Computed values

With DFT-PBEsol, we obtain for In2Ag2Se3S in Pc an E_form of -0.38 eV per atom. Calculations on ordered HgS0.6Se0.4 in C2 with DFT-PBEsol yield an E_form of -0.20 eV per atom. With SevenNet-0 (machine-learned potential), we obtain for Ga3VHf4 in I4/mcm an E_form of -0.41 eV per atom. Calculations on Al5AgCo4 in P4/mmm with PET-OMat-S (machine-learned potential) yield an E_form of -0.50 eV per atom. Calculations on AuNi2PtSc4 in R-3m with PET-OMat-S (machine-learned potential) yield an E_form of -0.75 eV per atom. With MACE-MPA-0 (machine-learned potential), we obtain for an ultrathin sheet of Sc2MgBr6 in C2/m (1 monolayer) (remark: doubtful: it includes the strain energy of another functional's geometry) an E_form of -1.67 eV per atom. With DFT-PBEsol, we obtain for Al8N2P4SbAs in Amm2 an E_form of -0.54 eV per atom. Calculations on Cu2Pd3Mg in P-3m1 with r²SCAN+SOC (remark: doubtful: it includes the strain energy of another functional's geometry) yield an E_form of -0.38 eV per atom. Calculations on Ga2In3ZnRh8Ti2 in I4/mmm with DFT-r2SCAN yield an E_form of -0.69 eV per atom. Calculations on Pb4SnS5 in I4/m with DFT (LDA) (remark: doubtful: it includes the strain energy of another functional's geometry) yield an E_form of -0.56 eV per atom. Calculations on CdAg2SiSeTe3 in P1 with PET-OMAD-S (machine-learned potential) yield an E_form of -0.15 eV per atom. With DFT-PBEsol, we obtain for Al2GaInP2SbAs in Cm an E_form of -0.25 eV per atom. With DFT-HSE06, we obtain for Ti2TaO6 in P4_2/mnm (remark: doubtful: it includes the strain energy of another functional's geometry) an E_form of -3.09 eV per atom. Calculations on Co4Nb3TiSi4 in Pm with DFT-PBEsol yield an E_form of -0.28 eV per atom. Calculations on GaAl7P4As4 in Cm with DFT-PBEsol yield an E_form of -0.48 eV per atom. With DFT-r2SCAN, we obtain for SnZn2SiAs4 in I-42m an E_form of -0.26 eV per atom. With DFT (LDA), we obtain for InGaTe5 in Cmc21 (remark: doubtful: it includes the strain energy of another functional's geometry) an E_form of -0.16 eV per atom. Calculations on FeNiGa6 in Pmn21 with DFT-HSE06 (remark: doubtful: it includes the strain energy of another functional's geometry) yield an E_form of -0.10 eV per atom. With rVV10, we obtain for BiI2Br in P1 an E_form of -0.89 eV per atom. With rev-vdW-DF2, we obtain for LuClBr2 in C2/m an E_form of -2.20 eV per atom. Calculations on Zn5MgO6 in C2/m with DFT (LDA) (remark: doubtful: it includes the strain energy of another functional's geometry) yield an E_form of -1.98 eV per atom. With DFT-PBEsol, we obtain for SrRa2Po3 in P-3m1 an E_form of -1.44 eV per atom. With AM05, we obtain for Cu3Si2 in R-3m (remark: doubtful: it includes the strain energy of another functional's geometry) an E_form of 0.00 eV per atom. Calculations on Ni4PdCo3 in R3m with r²SCAN+rVV10 (remark: doubtful: it includes the strain energy of another functional's geometry) yield an E_form of 0.06 eV per atom.